DFT results

Calculations on the reaction SiF* → F* + Si* on Si-terminated Mo5Si3(110) with optB88-vdW//rev-vdW-DF2 (remark: the same calculation in rev-vdW-DF2 missed its lab check; the saddle has no imaginary mode on a rigid slab) yield a forward activation barrier from the adsorbed reactant of 1.07 eV. With r2SCAN+rVV10//rev-vdW-DF2, we obtain for the reaction CH2N* → HCN* + H* on Si-terminated Mo3Si(110) (remark: the same calculation in rev-vdW-DF2 missed its lab check) a forward activation barrier from the adsorbed reactant of 1.17 eV. Calculations on the surface reaction HN(CH<sub>3</sub>)<sub>2</sub>_ads → CH<sub>3</sub>NHCH<sub>2</sub>_ads + H_ads on single-crystal Rh(111) with rev-vdW-DF2 (remark: this method missed its lab check) yield a forward activation barrier from the adsorbed reactant of 0.70 eV and an E<sub>a</sub>,app (from the gas-phase reactant) of -0.70 eV. With optB88-vdW//rev-vdW-DF2, we obtain for the elementary step Ta(NH)Cl(ad) → TaCl(ad) + NH(ad) on ε-TaN(10-11) terminated by N atoms (remark: the same calculation in rev-vdW-DF2 missed its lab check; the saddle has no imaginary mode on a rigid slab) a forward activation barrier from the adsorbed reactant of 0.79 eV. With RPBE//rev-vdW-DF2, we obtain for CH<sub>2</sub>CHCHC* → CHCHCHC* + H* on Al/Rh-terminated RhAl(110) a forward activation barrier from the adsorbed reactant of 0.72 eV. Calculations on SiCl<sub>3</sub>* → SiCl<sub>2</sub>* + Cl* on the Si-terminated tetragonal WSi<sub>2</sub>(112) surface with rev-vdW-DF2 (remark: this method missed its lab check) yield a forward activation barrier from the adsorbed reactant of 0.23 eV. With r2SCAN+rVV10//rev-vdW-DF2, we obtain for the reaction CHCHCHCH* → CHCHCHC* + H* on Mo(110) (remark: the same calculation in rev-vdW-DF2 missed its lab check) a forward activation barrier from the adsorbed reactant of 0.55 eV. With r2SCAN+rVV10//rev-vdW-DF2, we obtain for the surface reaction SiI<sub>2</sub>OC(CH<sub>3</sub>)(CHC(CH<sub>3</sub>)(O))(ads) → acac(ads) + SiI<sub>2</sub>(ads) on PtSi(011) with Si termination (lattice parameters b < a < c) (acac: acetylacetonate) (remark: the same calculation in rev-vdW-DF2 missed its lab check; a much lower path may exist) a forward activation barrier from the adsorbed reactant of 1.92 eV. With rev-vdW-DF2, we obtain for the surface reaction HCOOH_ads → COOH_ads + H_ads on single-crystal Ru(10-11) (remark: this method missed its lab check) a forward activation barrier from the adsorbed reactant of 0.09 eV and an E<sub>a</sub>,app (from the gas-phase reactant) of -0.99 eV. Calculations on decomposition of adsorbed CH<sub>3</sub>C(CH<sub>3</sub>)NC(CH<sub>3</sub>)(O)O to adsorbed CH<sub>3</sub>C(CH<sub>3</sub>)N and adsorbed CH<sub>3</sub>C(O)O on the Cu(111) surface with rev-vdW-DF2 (remark: this method missed its lab check) yield a forward activation barrier from the adsorbed reactant of 0.24 eV. Calculations on the reaction CCHCHCC* → CHCHCC* + C* on Al/Ir-terminated IrAl(110) with r2SCAN+rVV10//rev-vdW-DF2 (remark: the same calculation in rev-vdW-DF2 missed its lab check; the barrier may be too low, as DFT didn't follow the whole path) yield a forward activation barrier from the adsorbed reactant of 1.82 eV. With r2SCAN+rVV10//rev-vdW-DF2, we obtain for PO* dissociation to O* and P* on the Ir(211) surface (remark: the same calculation in rev-vdW-DF2 missed its lab check) a forward activation barrier from the adsorbed reactant of 0.91 eV.